monoclinic SnGeSi4 in Cm / MACE-MPA-0 (machine-learned potential) / V/N 24.7 Å³ per atom